[DFT-PBEsol] Cu6Zn in R-3m, -1.5% biaxial strain in the (0001) plane: lattice parameter a = 2.515 Å, lattice parameter c = 43.83 Å, theoretical density = 9.271 g/cm3, average distance from each atom to its closest neighbor = 2.515 Å, distance from zinc to the closest atom in its first coordination shell = 2.515 Å, first-shell Zn bond distance (max.) = 2.596 Å
[DFT-PBE] GaSe (gallium monoselenide), 2D slab: lattice parameter a = 3.814 Å, average distance from each atom to its closest neighbor = 2.483 Å, vertical height h between the lowest and highest atoms = 4.821 Å, distance from gallium to the closest atom in its first coordination shell = 2.470 Å, first-shell Ga bond distance (max.) = 2.496 Å